Computed values

Compound & Symmetry & Theory & Volume per atom [Å3/atom] \\
\hline
Tl3PmY2S6 & C2/m & r²SCAN+rVV10 & 26.2 \\
trigonal CsNdMo2O8 & P-3m1 & DFT-r2SCAN & 22.4 \\
monoclinic Gd2WO6 & P2/c & DFT-r2SCAN & 12.9 \\
monoclinic K2SrThTe4 & P2/m & r²SCAN+rVV10 & 38.2 \\